First-principles data

crystal & symmetry & case & theory & result \\
\hline
LaYAl$_2$O$_6$ (lanthanum yttrium aluminum oxide) & No. 44 & - & r2SCAN meta-GGA & longest La–neighbour distance in the first coordination sphere 2.956 Å \\
intermetallic LaNi & No. 63 & +1% biaxial strain in the (001) plane & r2SCAN meta-GGA & longest La–neighbour distance in the first coordination sphere 3.280 Å; (001) out-of-plane strain -1.309 % \\
La$_7$YO$_{12}$ (lanthanum yttrium oxide) & No. 6 & +0.8% biaxial strain in the (001) plane & HSE06 hybrid DFT & longest La–neighbour distance in the first coordination sphere 2.812 Å; (001) out-of-plane strain -0.601 % \\
LaAlTiO$_5$ (lanthanum aluminum titanium oxide) & No. 15 & +1.5% biaxial strain in the (001) plane & HSE06 hybrid DFT & longest La–neighbour distance in the first coordination sphere 2.624 Å; (001) out-of-plane strain -0.909 % \\
La$_5$Nb$_2$O$_{12}$ (lanthanum niobium oxide) & No. 12 & +1.5% uniaxial strain along [100] & r2SCAN meta-GGA & longest La–neighbour distance in the first coordination sphere 2.562 Å; ⟨ε$_⊥$⟩ -0.482 % \\
Ba$_2$La$_2$O$_5$ (barium lanthanum oxide) & No. 14 & -0.75% biaxial strain in the (001) plane & r2SCAN meta-GGA & longest La–neighbour distance in the first coordination sphere 2.603 Å; (001) out-of-plane strain 0.643 % \\
orthorhombic La$_2$CuO$_4$ & - & +1.5% biaxial strain in the (001) plane & r2SCAN meta-GGA & longest La–neighbour distance in the first coordination sphere 2.775 Å; (001) out-of-plane strain -1.798 % \\
La$_8$Sb$_3$As$_2$S$_3$ & No. 12 & +1% uniaxial strain along [001] & r2SCAN meta-GGA & longest La–neighbour distance in the first coordination sphere 3.200 Å; ⟨ε$_⊥$⟩ -0.284 % \\
SrLaCuS3 & Cmcm & - & r2SCAN meta-GGA & longest La–neighbour distance in the first coordination sphere 2.887 Å \\
LaZn4Ga2 & Cmmm & - & r2SCAN meta-GGA & longest La–neighbour distance in the first coordination sphere 3.450 Å \\
LaScO$_2$Se & No. 63 & +3.6% uniaxial strain along [100] & HSE06 hybrid DFT & longest La–neighbour distance in the first coordination sphere 2.417 Å; ⟨ε$_⊥$⟩ -0.823 % \\
La$_2$ScInO$_6$ (lanthanum scandium indium oxide) & No. 14 & at 6 GPa & HSE06 hybrid DFT & longest La–neighbour distance in the first coordination sphere 2.912 Å; ΔV/V$_0$ -3.355 % \\
BaSrLaTaO$_6$ & No. 8 & -3% uniaxial strain along [001] & HSE06 hybrid DFT & longest La–neighbour distance in the first coordination sphere 2.421 Å; ⟨ε$_⊥$⟩ 1.113 % \\
La$_4$FeCuCo$_2$Ge$_8$ & No. 8 & -4.5% biaxial strain in the (001) plane & r2SCAN meta-GGA & longest La–neighbour distance in the first coordination sphere 3.825 Å; (001) out-of-plane strain 3.692 % \\
LaYFe$_2$CGe$_2$ & No. 8 & -0.5% uniaxial strain along [100] & r2SCAN meta-GGA & longest La–neighbour distance in the first coordination sphere 2.726 Å; ⟨ε$_⊥$⟩ 0.097 % \\
La4Ir3Zn & Pmm2 & - & r2SCAN meta-GGA & longest La–neighbour distance in the first coordination sphere 3.409 Å \\
LaY$_2$RhPd$_2$Al$_3$ & No. 38 & -3% uniaxial strain along [001] & r2SCAN meta-GGA & longest La–neighbour distance in the first coordination sphere 3.348 Å \\
intermetallic La$_4$Rh$_2$Cu$_3$Au & No. 8 & -1% biaxial strain in the (001) plane & GGA-PBEsol & longest La–neighbour distance in the first coordination sphere 3.355 Å; (001) out-of-plane strain 1.231 % \\
La3B2C2N2 & C2/m & -1% biaxial strain in the (100) plane & r2SCAN meta-GGA & longest La–neighbour distance in the first coordination sphere 2.850 Å; (100) out-of-plane strain 0.527 % \\
La2Mo2C3 & C2/m & +1.5% biaxial strain in the (100) plane & r2SCAN meta-GGA & longest La–neighbour distance in the first coordination sphere 2.791 Å; (100) out-of-plane strain -1.329 % \\
LiLa2RuO6 & P21/c & +2.4% biaxial strain in the (001) plane & r2SCAN meta-GGA & longest La–neighbour distance in the first coordination sphere 2.717 Å; (001) out-of-plane strain -1.728 % \\
Ba3CaLa2N4 & Pm & at 1.5 GPa & r2SCAN meta-GGA & longest La–neighbour distance in the first coordination sphere 2.688 Å; ΔV/V$_0$ -4.523 % \\
perovskite LaInO$_3$ & - & +2.4% biaxial strain in the (001) plane & r2SCAN meta-GGA & longest La–neighbour distance in the first coordination sphere 3.016 Å; (001) out-of-plane strain -2.405 % \\
LaZnHfAs3 & P21/m & -1.2% uniaxial strain along [001] & r2SCAN meta-GGA & longest La–neighbour distance in the first coordination sphere 3.153 Å; ⟨ε$_⊥$⟩ 0.370 % \\
LaYNi2Ge4 & Amm2 & - & r2SCAN meta-GGA & longest La–neighbour distance in the first coordination sphere 3.550 Å \\
intermetallic LaPt$_4$CuGa$_2$ & No. 12 & +1.5% biaxial strain in the (001) plane & r2SCAN meta-GGA & longest La–neighbour distance in the first coordination sphere 3.136 Å; (001) out-of-plane strain -1.488 % \\